When O3Sc2 (C2/m) is calculated with DFT-r2SCAN, the shortest distance from Sc to another atom is 1.998 Å.